| crystal | space group | system | method | result |
|---|---|---|---|---|
| Sc4ZrO | P-1 | neutral He interstitial, 36-atom cell | HSE06 | N(E) within ~0.4 eV of E_F 0.721 states/eV per atom |
| Hf2Zr2Co2In5 | #10 | neutral Co antisite on the Zr site, simulation box of 33 atoms | r²SCAN+rVV10 | N(E) within ~0.4 eV of E_F 0.518 states/eV per atom; spin polarisation of the electronic states near the Fermi level -2.19 %; total magnetization of the cell 5.591 μ_B; largest atomic spin magnetic moment 2.063 μ_B |